First-principles data

compound & space group & system & method & remark & migration volume (positive if pressure raises the barrier) [Å³] & slope of the migration barrier with tensile biaxial strain in the (001) plane (minimum over orientations) [meV/%] & slope of the migration barrier with tensile biaxial strain in the (001) plane (maximum over orientations) [meV/%] & slope of the migration barrier with tensile strain under uniaxial stress along [110] (minimum over orientations) [meV/%] & slope of the migration barrier with tensile strain under uniaxial stress along [110] (maximum over orientations) [meV/%] \\
\hline
zinc-blende GaP & F-43m & B migration by the interstitial mechanism, path: the lowest for long-range travel, charge -1 & HSE06 hybrid DFT & a rival form or path lies close; not checked against measurements & 3.5 & -118 & 104 & -96 & 57 \\